{"compound": "Nb4Mo2Ge3C3", "space_group": "No. 15", "method": "DFT-r2SCAN", "Nb 4d partial density of states at the Fermi level per eV per Nb atom": 0.67, "Mo 4d partial density of states at the Fermi level per eV per Mo atom": 1.09, "Ge 4s partial density of states at the Fermi level per eV per Ge atom": 0.029, "Ge 4p partial density of states at the Fermi level per eV per Ge atom": 0.24, "C 2p partial density of states at the Fermi level per eV per C atom": 0.10}
{"compound": "La4Pd12Ag", "space_group": "No. 229", "method": "DFT-r2SCAN", "L* (CIELAB colour)": 75, "CIE 1976 a* coordinate": 1, "b*": -3, "chroma C*": 3}
{"compound": "Gd2Ta2O7Cl2", "space_group": "No. 12", "method": "DFT-r2SCAN", "size of the spin moment per gadolinium atom with spin-orbit interaction included [μ_B]": 6.85}
{"compound": "CoPtAl2", "space_group": "No. 225", "method": "DFT-r2SCAN", "remark": "metallic, and in good metals electrons carry most of the heat", "bulk-to-shear modulus ratio": 2.03, "speed of sound (longitudinal) [km/s]": 5.59, "shear sound velocity [km/s]": 3.05, "mean acoustic wave velocity [km/s]": 3.40, "Debye temperature θD [K]": 429, "minimum lattice contribution to the thermal conductivity [W m-1 K-1]": 1.2}